Calculated properties

crystal, case, method, remark, result
rock salt Al0.67Sc0.33N with C on 4.17% of the anion sites and O on 4.17% of the anion sites, "relaxed lattice parameters and positions (zero stress), one Al₃₂Sc₁₆C₂N₄₄O₂ SQS, no configurational averaging", r2SCAN+rVV10, -, volume per cation 18.82 Å³
wurtzite Al0.75Sc0.25N with Be on 8.33% of the cation sites and O on 8.33% of the anion sites, "stress-free, one quasi-random Al32Sc12Be4N44O4 cell, lowest unconstrained path found for polarization reversal in 48 formula units", r2SCAN+rVV10, -, volume per cation site (TS) 22.30 Å³; saddle-point c/a ratio 1.509; computed band gap (at the transition state) 3.27 eV
"Y,Ta-codoped polar orthorhombic Hf₀.₅Zr₀.₅O₂ (Pca2₁) with 6.25% Y and 6.25% Ta on the cation sites", "(001) layer, 0% biaxial strain, one quasi-random Hf₁₄Zr₁₄Y₂Ta₂O₆₄ structure, lowest polarization-inversion path found with no constraint on the path, 32 formula units", r2SCAN+rVV10, -, volume per cation site (TS) 33.71 Å³; computed band gap (at the transition state) 4.20 eV
"Mg,Nb-codoped polar orthorhombic HfO₂ (Pca2₁) with 3.12% Mg and 6.25% Nb on the cation sites", "stress-free cell, one SQS of composition Hf₂₉Nb₂MgO₆₄, uniform +P to -P reversal, polar ↔ spacer layers", r2SCAN+rVV10, another path to the same state is lower, volume per cation site (TS) 34.93 Å³; computed band gap (at the transition state) 3.92 eV
P42/nmc-phase Hf₀.₅Zr₀.₅O₂ whose cation sites are 3.12% Sc and whose anion sites are 1.56% F, "relaxed lattice parameters and positions (zero stress), one Zr₁₆Hf₁₅ScO₆₃F SQS, no configurational averaging", r2SCAN+rVV10, -, volume per cation 33.28 Å³
"Y-doped, O-deficient tetragonal HfO₂ (P42/nmc) with Y on 12.5% of cation sites and compensating vacancies on 3.12% of O sites", "Hf₂₈Y₄O₆₂ SQS supercell, one configuration, matched to the polar phase's (001) plane at +2% biaxial strain, own lowest-energy orientation", r2SCAN+rVV10, "the tetragonal cell is distorted, and is tetragonal only on average", "volume per cation 34.95 Å³; in-plane film stress, averaged over the two in-plane directions (tensile > 0) 6.8 GPa"
polar orthorhombic (Pca21) ZrO2 with Y on 6.25% of the cation sites and V on 6.25% of the cation sites, "stress-free, one quasi-random Zr28Y2V2O64 cell, uniform polarization reversal with oxygen crossing the cation planes, through Pbcm", r2SCAN+rVV10, -, volume per cation site (TS) 33.01 Å³; computed band gap (at the transition state) 2.14 eV
wurtzite AlN with In on 12.5% of the cation sites and Y on 12.5% of the cation sites, "stress-free, one quasi-random Al36In6Y6N48 cell, lowest unconstrained path found for polarization reversal in 48 formula units", r2SCAN+rVV10, -, volume per cation site (TS) 24.04 Å³; saddle-point c/a ratio 1.614; computed band gap (at the transition state) 2.91 eV
"Cd-doped layered hexagonal ZnO (8.33% of cation sites, layers held flat)", "Zn₄₄Cd₄O₄₈ SQS supercell, one configuration, coherent with wurtzite (0001) at +3% biaxial strain", r2SCAN+rVV10, -, "volume per cation 22.66 Å³; c/a lattice parameter ratio 1.387; in-plane film stress, averaged over the two in-plane directions (tensile > 0) -7.8 GPa"
zinc blende Al0.75Sc0.25N with Ca on 8.33% of the cation sites and Hf on 8.33% of the cation sites, "stress-free, one quasi-random Al28Sc12Hf4Ca4N48 cell", r2SCAN+rVV10, -, volume per cation 24.44 Å³
polar orthorhombic (Pca21) HfO2 with Sc on 3.12% of the cation sites and V on 3.12% of the cation sites, "stress-free, one quasi-random Hf30ScVO64 cell, lowest unconstrained path found for polarization reversal in 32 formula units", r2SCAN+rVV10, -, volume per cation site (TS) 33.22 Å³; computed band gap (at the transition state) 2.58 eV
Sn-doped polar orthorhombic ZrO₂ (Pca2₁) with Sn on 6.25% of cation sites, "Zr₃₀Sn₂O₆₄ SQS supercell, one configuration, matched to the polar phase's (111) plane at -2% biaxial strain, own lowest-energy orientation", r2SCAN+rVV10, -, "volume per cation 33.08 Å³; in-plane film stress, averaged over the two in-plane directions (tensile > 0) -8.2 GPa"
"layered hexagonal (held flat) AlN with Mg on 25% of the cation sites and Hf on 25% of the cation sites, with the dopants filling whole columns along c", "Al₂₄Mg₁₂Hf₁₂N₄₈ periodic cell, no epitaxial constraint, relaxed lattice", r2SCAN+rVV10, -, volume per cation 22.71 Å³; c/a lattice parameter ratio 1.276
"Pca2₁ Hf₀.₅Zr₀.₅O₂ with 12.5% Y on cation sites, compensated by vacancies on 3.12% of O sites", "ε = +2% (biaxial), (001) film, Hf₁₄Zr₁₄Y₄O₆₂ SQS supercell, uniform P reversal, oxygen moving across the cation planes via a Pbcm structure", r2SCAN+rVV10, -, volume per cation site (TS) 34.46 Å³; computed band gap (at the transition state) 3.61 eV
"ZrO₂ + 12.5 at.% Sc + 6.25 at.% Mo (cation basis), orthorhombic Pbca, antipolar", "relaxed lattice parameters and positions (zero stress), one Zr₂₆Sc₄Mo₂O₆₄ SQS, no configurational averaging", r2SCAN+rVV10, -, volume per cation 33.30 Å³
"cation–anion codoped Pca2₁ ZrO₂ (Al on 3.12% of cation sites, Cl on 1.56% of anion sites)", "relaxed lattice parameters and positions (zero stress), one Zr₃₁AlO₆₃Cl SQS, no configurational averaging", r2SCAN+rVV10, -, "volume per cation 34.11 Å³; average anion off-centring along the polar direction, relative to the fluorite sites 0.264 Å"